## CrPO₅, point defect S_P in a sheet, site fraction 1/4
r2SCAN meta-GGA results
a: 5.841 angstrom
distance between the outermost atomic planes: 5.795 angstrom
average distance from the dopant site to its 4 nearest neighbors: 1.474 angstrom
areal strain based on area per atom: 1.755 %

## Sr₂CuGaO₃S (P4/nmm, tetragonal), point defect Sn_Ga, doped with 25% tin
r2SCAN meta-GGA results
a: 3.934 angstrom
c: 15.71 angstrom
average distance from the dopant site to its 5 nearest neighbors: 2.064 angstrom
per-atom volume change ΔV/V0: 3.744 %

## In3Ga2AlSb6 (P-4m2), Sn substituting for In (site 2 of 2), 1 in 6
r2SCAN meta-GGA results
a: 4.513 angstrom
c: 19.14 angstrom
average distance from the dopant site to its 4 nearest neighbors: 2.862 angstrom
per-atom volume change ΔV/V0: 1.444 %

## Na₃BrI₂ (I4/mmm, tetragonal)
HSE06 hybrid DFT results
a: 4.486 angstrom
c: 18.94 angstrom
mass per unit volume: 3.510 g/cm³
⟨dNN⟩: 3.067 angstrom
minimum nearest-neighbour distance: 2.992 angstrom

## NbMo₁₁Al₄ (Amm2, orthorhombic)
r2SCAN meta-GGA results
a: 4.969 angstrom
lattice parameter b: 9.929 angstrom
c: 9.922 angstrom

## CdZn3S3Se (Pma2)
r2SCAN meta-GGA results
a: 7.901 angstrom
lattice parameter b: 7.880 angstrom
c: 5.575 angstrom

## MgCd4Se5 (Cm)
HSE06 hybrid DFT results
a: 14.31 angstrom
lattice parameter b: 4.321 angstrom
c: 10.57 angstrom
mass per unit volume: 5.073 g/cm³
⟨dNN⟩: 2.627 angstrom
β angle of the conventional unit cell: 119.6 °

## RbAgF₂ (R3̄m, rhombohedral)
DFT (PBEsol) results
a: 4.096 angstrom
c: 20.55 angstrom
mass per unit volume: 3.859 g/cm³
⟨dNN⟩: 2.199 angstrom
minimum nearest-neighbour distance: 2.014 angstrom

## MoNiCu₂ (P4mm, tetragonal)
r2SCAN meta-GGA results
a: 2.593 angstrom
c: 7.261 angstrom
mass per unit volume: 9.580 g/cm³
⟨dNN⟩: 2.516 angstrom
minimum nearest-neighbour distance: 2.481 angstrom

## BeZnSi₂As₄ (I4̄, tetragonal)
r2SCAN meta-GGA results
a: 5.470 angstrom
c: 10.80 angstrom

## YCu₂O₄ (I4₁/a, tetragonal), point defect Zr_Y, site fraction 1/4
DFT (PBEsol) results
a: 5.567 angstrom
c: 9.506 angstrom
average distance from the dopant site to its 8 nearest neighbors: 2.226 angstrom
per-atom volume change ΔV/V0: -1.666 %

## ZrIrAs (P6̄m2, hexagonal)
r2SCAN meta-GGA results
a: 4.337 angstrom
c: 3.084 angstrom
mass per unit volume: 11.85 g/cm³
⟨dNN⟩: 2.649 angstrom
minimum nearest-neighbour distance: 2.504 angstrom